Computed values

Ge2Ga2S5 in P-3m1; LDA; density of states within about 0.2 eV of the Fermi level 0.141 states/eV per atom
Cd2SSe in P4/mmm, +2% biaxial strain in the (001) plane, other dimensions held; PBE (remark: doubtful); density of states within about 0.2 eV of the Fermi level 0.101 states/eV per atom
WMo in Cmmm; SCAN; density of states within about 0.2 eV of the Fermi level 0.476 states/eV per atom; mean Fermi velocity 8.225 10⁵ m/s
LaIr5 in P6/mmm; r2SCAN; density of states within about 0.2 eV of the Fermi level 1.228 states/eV per atom
Au2GeP2 in Cmcm, on the lattice of Au2PbP2; r2SCAN (remark: doubtful); density of states within about 0.2 eV of the Fermi level 0.293 states/eV per atom
CoAuGa3 in P3m1, on the lattice of CoAuAl3; PBEsol; density of states within about 0.2 eV of the Fermi level 0.239 states/eV per atom
Li2TaBiN4 in C2/m; PBE (remark: doubtful); density of states within about 0.2 eV of the Fermi level 0.221 states/eV per atom
Hf3TaSe8, sheet; PBEsol; density of states within about 0.2 eV of the Fermi level 0.335 states/eV per atom